First-principles data

r²SCAN+rVV10 gives the reaction In(CH3)3(g) + H* → In(CH3)2* + CH4(g) (exchange with a surface group; the molecule's C atom bonds to the surface group's H atom, and the rest of the molecule stays on the surface) at a surface N adatom on N-adatom 2×2 surface of InN(0001), covered with H (1.30 nm² simulation cell) (remark: not checked against measurements) an activation barrier (from the adsorbed state) of 1.18 eV, a transition-state energy (relative to the separated reactants) of 0.36 eV, a reverse barrier (from the adsorbed products) of 1.46 eV and an overall barrier (largest rise from any state to a later one, desorption included) of 1.18 eV. HSE06 (relaxed in HSE06) gives interstitial H in amorphous InGaZnO4 of low density (4.75 g/cm³) (168-atom sample no. 6, Fermi level at the conduction band minimum, against ½H2) (remark: a learned potential made the glass; not checked against measurements) a formation energy at the most stable site (charge +1) of -0.94 eV and a formation energy at the most stable site (charge -1, counting only the hydride at -1) of 0.02 eV. harmonic transition-state theory on RPBE//rev-vdW-DF2 gives COH(a) → OH(a) + C(a) on the ruthenium (0001) surface a log10 of the forward rate constant in s⁻¹ (200 °C) of -0.5, a log10 of the forward rate constant in s⁻¹ (300 °C) of 1.7, a log10 of the forward rate constant in s⁻¹ (400 °C) of 3.3 and a log10 of the backward rate constant in s⁻¹ (300 °C, per site at unit coverages) of 2.1. LAK on r²SCAN geometries gives an H atom (of a hydroxyl; nearest O at 0.972 and 2.46 Å; its O has In at 2.18 Å (which has 5 O), In at 2.20 Å (6 O), In at 2.25 Å (5 O)) at interstitial H (charge +1; as a hydroxyl; nearest metals In at 2.6 Å, In at 2.6 Å, In at 2.7 Å, In at 3.1 Å and In at 3.3 Å) in amorphous form of In2O3 (remark: such values missed their lab check, which had only other elements; a learned potential made the glass) a quadrupole coupling C_Q of ²H of 0.283 MHz and a field-gradient asymmetry η of 0.05. r²SCAN predicts that a defect pair of a N interstitial and a substitutional S impurity in diamond cubic elemental silicon (space group Fd-3m) (M_tot = 0 μ_B at q = +1, M_tot = 1 μ_B at q = 0) (remark: depends on the cell's size; such barriers missed their lab check, and real ones can be far lower) has a Marcus capture barrier (electron capture at charge +1) of 0.00 eV. RPBE//rev-vdW-DF2 predicts that H atom transfer from adsorbed CH3OH to the Al-terminated Al3Ti(110) surface, leaving CH3O* has an activation barrier from the adsorbed reactant of 0.64 eV and an energy of the transition state relative to the gas-phase reactant of 0.39 eV. ωB97M-V//ωB97X-D3(BJ) gives the gas-phase dissociative ionization e⁻ + Si(tBu)F2 → SiF2 + tBu⁺ + 2 e⁻ (remark: not checked against measurements; unsure, as CCSD(T) disagrees) a thermochemical threshold energy at 0 K of 7.85 eV. optB88-vdW//rev-vdW-DF2 gives SiCl2 adsorbed on Ni/Si-terminated NiSi(010) (axes b < a < c) (remark: the same calculation in rev-vdW-DF2 missed its lab check) an adsorption energy (negative if bound) of -2.61 eV and a formation energy (against HCl(g), SiH4(g) and H2(g)) of -2.86 eV.